First-principles data

| Compound | Case | Functional | Remark | Vacuum level shift relative to the unmodified surface, referenced to the electrostatic potential deep in the slab [eV] |
|---|---|---|---|---|
| clean amorphous InGaZnO4 surface after O-to-S exchange at 7.7 sites per nm² | 1.16 nm² supercell | HSE06//r2SCAN+rVV10 | a rebuilt layer, which a real surface needn't reach; one patch of a glass that a learned potential made; the slab may be too thin | 0.57 |